yttrium oxyselenide (I4/mmm) / r2SCAN shifted to the HSE06 gap / E_onset (direct absorption, α = 1/μm) 3.46 eV / computed absorption onset relative to the band gap 0.50 eV / E_onset (direct absorption, α = 10/μm) 3.53 eV / direct contribution to the absorption coefficient at 589 nm 0.00 per μm / ideal solar cell efficiency η (thickness L = 0.5 μm, direct absorption) 1.2 %
TiNbMnCo (P4mm) / r²SCAN / density of electronic states at εF 0.67 per eV per atom
lead titanium oxide (P2_1/m) / r²SCAN / non-SOC r2SCAN band gap 2.79 eV
Zr5Si3Sb (P6_3/mcm) / r²SCAN / E_f -0.72 eV/atom
BaCuPuS3 (Cmcm) / r²SCAN / effective mass of holes in the c direction 0.46 m0 / hole effective mass along a 1.2 m0 / hole mass along the b-axis 7.0 m0
L12 Cu3Au (Pm-3m) / r²SCAN / 3d orbital population per Cu atom (occupied states) 9.8 / Cu 3d-band center vs. EF (occupied states) -2.78 eV / 5d orbital population per Au atom (occupied states) 9.7 / Au 5d-band center vs. EF (occupied states) -5.32 eV
Cd3AsI2Br (Pm) / r2SCAN+rVV10 shifted to the HSE06 gap / 589 nm refractive index along an indicatrix axis inclined at 16° to a 2.46 / refractive index (589 nm, 17° from c) 2.58 / refractive index at 589 nm for light polarized along b 2.62
Fr2PdF4 (P4/mmm) / r²SCAN / computed E_gap 2.39 eV
Ni4Rh (I4/mmm) / r²SCAN / interband part of Im ε(ω) at a photon energy of 0.5 eV 63 / interband part of Im ε(ω) at a photon energy of 0.75 eV 53 / interband part of Im ε(ω) at a photon energy of 1 eV 49 / interband part of Im ε(ω) at a photon energy of 1.25 eV 42 / interband part of Im ε(ω) at a photon energy of 1.5 eV 33 / interband part of Im ε(ω) at a photon energy of 2 eV 23
Sn2GeI6 (P-31m) / r2SCAN+rVV10 / effective mass of electrons in the (001) plane 0.26 m0 / electron effective mass me* along the c direction 1.4 m0
Na2LiNiCl6 (P1) / r2SCAN+U shifted to the HSE06 gap / index of refraction at 22° to the b-axis for a wavelength of 589 nm 0.88 / refractive index (589 nm, 56° from c) 1.66 / 589 nm refractive index along an indicatrix axis inclined at 40° to a 2.13
La8PtCu2 (C2/m) / r²SCAN / average volume of lanthanum atoms by Bader partitioning 29.5 Å3 / average volume of platinum atoms by Bader partitioning 36.3 Å3 / average volume of copper atoms by Bader partitioning 29.1 Å3
CuPuF6 (P-1) / r²SCAN / total magnetic moment per atom 0.38 Bohr magnetons per atom
CsNaAg2Se2 (P-3m1) / r2SCAN+rVV10 / computed minimum direct band gap 0.65 eV
AgAuCd2 (Fm-3m) / r²SCAN / interband part of Im ε(ω) at a photon energy of 3 eV 8.3 / interband part of Im ε(ω) at a photon energy of 5 eV 2.4
La2AlGe3 (Imm2) / r²SCAN / optical dielectric constant (real part, 633 nm) -1.4 / imaginary part of the dielectric function at 633 nm 14